Computed values

Crystal; Case; Theory; Remark; Result
Al–Ti co-doped polar o-phase Hf0.5Zr0.5O2 (Pca2_1) with Al on 6.25% and Ti on 3.12% of cation sites, compensated by vacancies on 1.56% of O sites; cell relaxed to zero stress, single Zr15Hf14Al2TiO63 SQS, all units switched together through Pbcm, oxygen penetrating the cation planes; LDA; not checked against measurements; "switching barrier 132.6 meV per formula unit; energy of the reversed state relative to the start, with the dopants left in place 10.0 meV per formula unit; spontaneous polarization (half the charge switched along c) 73.2 μC/cm²"
polar Pca2₁ HfO2 containing Sr on 6.25% of cation sites together with compensating O-site vacancies on 3.12% of O sites; biaxially strained (0%) (111) film, single Hf30Sr2O62 SQS, coherent polarization reversal through the tetragonal structure; r2SCAN+rVV10; "not checked against measurements; the tetragonal structure is distorted"; "switching barrier 75.7 meV per formula unit; energy of the reversed state relative to the start, with the dopants left in place 74.1 meV per formula unit; spontaneous polarization (half the charge switched along c) 41.5 μC/cm²; spontaneous polarization (normal to the film) 24.1 μC/cm²"
wurtzite ZnO with Cd on 8.33% of the cation sites; (0001) film at +3% biaxial strain, one quasi-random Zn44Cd4O48 cell, uniform polarization reversal through the layered hexagonal structure; PBEsol; not checked against measurements; "switching barrier 114.7 meV per formula unit; energy of the reversed state relative to the start, with the dopants left in place 0.0 meV per formula unit; spontaneous polarization (half the charge switched along c) 70.9 μC/cm²"
polar orthorhombic ZrO2 (space group Pca2_1) with 6.25% of the cations replaced by La and 6.25% by Nb; biaxially strained (-2%) (001) film, single Zr28La2Nb2O64 SQS, coherent polarization reversal through the tetragonal structure; LDA; not checked against measurements; "switching barrier 19.0 meV per formula unit; energy of the reversed state relative to the start, with the dopants left in place -6.9 meV per formula unit; spontaneous polarization (half the charge switched along c) 58.0 μC/cm²"
ferroelectric orthorhombic (Pca2_1) HfO2 with 3.12% uncompensated oxygen vacancies (per O site); (111) film, +2% biaxial, Hf32O62 cell, uniform reversal (polar and spacer layers interchange); HSE06 on r2SCAN+rVV10 geometries; "not checked against measurements; may be too low, as this method's own top may lie elsewhere; another path to the same state is lower"; switching barrier 47.9 meV per formula unit
polar orthorhombic (Pca21) Hf0.5Zr0.5O2 with Ba on 3.12% of the cation sites and compensating vacancies on 1.56% of the O sites; (001) film at -1% biaxial strain, one quasi-random Zr16Hf15BaO63 cell, uniform polarization reversal with oxygen crossing the cation planes, through Pbcm; r2SCAN+rVV10; not checked against measurements; "switching barrier 139.0 meV per formula unit; energy of the reversed state relative to the start, with the dopants left in place 0.7 meV per formula unit; spontaneous polarization (half the charge switched along c) 62.9 μC/cm²"
ferroelectric orthorhombic (Pca2_1) Hf0.5Zr0.5O2 with 1.56% uncompensated oxygen vacancies (per O site); (111) film, -2% biaxial strain, Hf16Zr16O63 SQS cell, homogeneous polarization switching with polar and spacer layers interchanged; r²SCAN; not checked against measurements; "switching barrier 43.6 meV per formula unit; energy of the reversed state relative to the start, with the dopants left in place 9.9 meV per formula unit; spontaneous polarization (half the charge switched along c) 55.7 μC/cm²"
wurtzite-type Al0.75Sc0.25N doped with beryllium on 8.33% of the cation sites and oxygen on 8.33% of the anion sites; unstressed, one Al32Sc12Be4N44O4 SQS, +P to −P along the lowest unconstrained path located, 48 f.u. switched; PBEsol; not checked against measurements; switching barrier 61.0 meV per formula unit
polar orthorhombic (Pca21) Hf0.5Zr0.5O2 with Sr on 6.25% of the cation sites and compensating vacancies on 3.12% of the O sites; (111) film at +2% biaxial strain, one quasi-random Hf15Zr15Sr2O62 cell, uniform polarization reversal with the polar and spacer layers swapping roles; r²SCAN; not checked against measurements; "switching barrier 38.2 meV per formula unit; energy of the reversed state relative to the start, with the dopants left in place 33.6 meV per formula unit; spontaneous polarization (half the charge switched along c) 28.9 μC/cm²"
polar Pca2₁ Hf0.5Zr0.5O2 containing Ga on 12.5% of cation sites together with compensating O-site vacancies on 3.12% of O sites; (111) epitaxial film, 0% biaxial strain, alloy modeled by one Hf14Zr14Ga4O62 SQS, polarization reversal of 32 formula units along the lowest path found without constraints; LDA; not checked against measurements; switching barrier 64.8 meV per formula unit
polar Pca2₁ Hf0.5Zr0.5O2 containing Mg on 6.25% of cation sites together with compensating O-site vacancies on 3.12% of O sites; (111) epitaxial film, 0% biaxial strain, alloy modeled by one Hf15Zr15Mg2O62 SQS, polarization reversal of 32 formula units along the lowest path found without constraints; r2SCAN+rVV10; not checked against measurements; switching barrier 26.4 meV per formula unit
wurtzite ZnO with 8.33% Li and 8.33% Y on the cation sublattice; unstressed, one Zn40Li4Y4O48 SQS, +P to −P along the lowest unconstrained path located, 48 f.u. switched; r²SCAN; not checked against measurements; switching barrier 42.3 meV per formula unit
polar orthorhombic ZrO2 (space group Pca2_1) with 6.25% of the cations replaced by Sc and 3.12% by W; σ = 0, Zr29Sc2WO64 SQS (one configuration), homogeneous P reversal through P4_2/nmc; r2SCAN+rVV10; not checked against measurements; "switching barrier 37.6 meV per formula unit; energy of the reversed state relative to the start, with the dopants left in place -1.1 meV per formula unit; spontaneous polarization (half the charge switched along c) 53.3 μC/cm²"
polar orthorhombic (Pca21) HfO2 with Si on 3.12% of the cation sites and Ce on 3.12% of the cation sites; stress-free, one quasi-random Hf30SiCeO64 cell, lowest unconstrained path found for polarization reversal in 32 formula units; r²SCAN; "not checked against measurements; the saddle is unconfirmed"; switching barrier 22.7 meV per formula unit
polar orthorhombic ZrO2 (space group Pca2_1) with 6.25% of the cations replaced by Ge and 6.25% by Ti; σ = 0, Zr28Ge2Ti2O64 SQS (one configuration), homogeneous P reversal through P4_2/nmc; LDA; "not checked against measurements; the polar phase is strongly distorted"; "switching barrier 23.5 meV per formula unit; energy of the reversed state relative to the start, with the dopants left in place 8.5 meV per formula unit; spontaneous polarization (half the charge switched along c) 47.0 μC/cm²"
polar orthorhombic (Pca21) ZrO2 with La on 3.12% of the cation sites and H on 1.56% of the anion sites; stress-free, one quasi-random Zr31LaO63H cell, lowest unconstrained path found for polarization reversal in 32 formula units; r²SCAN; "not checked against measurements; its saddle is one of uniform reversal"; switching barrier 41.1 meV per formula unit
polar Pca2₁ Hf0.5Zr0.5O2 containing Sr on 3.12% of cation sites together with compensating O-site vacancies on 1.56% of O sites; (001) film, -1% biaxial strain, Zr16Hf15SrO63 SQS cell, homogeneous polarization switching via Pbcm with O crossing the cation planes; LDA; not checked against measurements; "switching barrier 140.9 meV per formula unit; energy of the reversed state relative to the start, with the dopants left in place 0.5 meV per formula unit; spontaneous polarization (half the charge switched along c) 64.8 μC/cm²"
cation-deficient wurtzite ZnO with 4.17% of cation sites vacant to compensate La on 8.33% of cation sites; unstressed, one Zn42La4O48 SQS, +P to −P along the lowest unconstrained path located, 48 f.u. switched; r2SCAN+rVV10; not checked against measurements; switching barrier 60.3 meV per formula unit
Hf0.5Zr0.5O2:(Ta,N) in the polar Pca2₁ phase, 12.5% cation-site Ta and 6.25% anion-site N; σ = 0, Hf14Zr14Ta4O60N4 SQS (one configuration), homogeneous P reversal through P4_2/nmc; PBEsol; "not checked against measurements; the tetragonal structure is distorted"; "switching barrier 68.4 meV per formula unit; energy of the reversed state relative to the start, with the dopants left in place -0.3 meV per formula unit; spontaneous polarization (half the charge switched along c) 55.1 μC/cm²"
polar orthorhombic (Pca21) HfO2 with Y on 6.25% of the cation sites and compensating vacancies on 1.56% of the O sites; (001) film at -1% biaxial strain, one quasi-random Hf30Y2O63 cell, uniform polarization reversal through the tetragonal structure; HSE06 on r2SCAN+rVV10 geometries; not checked against measurements; switching barrier 63.8 meV per formula unit
wurtzite AlN with 12.5% Be and 12.5% Ti on the cation sublattice; unstressed, one Al36Be6Ti6N48 SQS, +P to −P along the lowest unconstrained path located, 48 f.u. switched; PBEsol; not checked against measurements; switching barrier 66.3 meV per formula unit
wurtzite AlN with 12.5% Ca and 12.5% Sn on the cation sublattice; zero stress, single Al36Ca6Sn6N48 SQS, homogeneous polarization switching via the nonpolar h-BN-like phase; r²SCAN; not checked against measurements; "switching barrier 251.2 meV per formula unit; energy of the reversed state relative to the start, with the dopants left in place -9.6 meV per formula unit; spontaneous polarization (half the charge switched along c) 122.5 μC/cm²"
wurtzite GaN alloyed with Gd at 33.3% of the cation sites; (0001) epitaxial film, -1% biaxial strain, alloy modeled by one Ga32Gd16N48 SQS, polarization reversal of 48 formula units along the lowest path found without constraints; LDA; "not checked against measurements; may be too low"; switching barrier 52.0 meV per formula unit
wurtzite AlN with Ca on 2.08% of the cation sites and O on 2.08% of the anion sites; stress-free, one quasi-random Al47CaN47O cell, lowest unconstrained path found for polarization reversal in 48 formula units; r²SCAN; not checked against measurements; switching barrier 82.8 meV per formula unit
wurtzite GaN with 12.5% Sr and 12.5% Hf on the cation sublattice; zero stress, single Ga36Sr6Hf6N48 SQS, homogeneous polarization switching via the nonpolar h-BN-like phase; LDA; not checked against measurements; "switching barrier 312.1 meV per formula unit; energy of the reversed state relative to the start, with the dopants left in place -5.5 meV per formula unit; spontaneous polarization (half the charge switched along c) 120.6 μC/cm²"